{"compound": "Pb2SnSe4", "space_group": "Ama2, #40", "method": "DFT (PBE)", "formation energy [eV/atom]": -0.43}
{"compound": "HfZrTi2O8", "space_group": "Cm, #8", "method": "DFT (PBEsol)", "formation energy [eV/atom]": -3.30}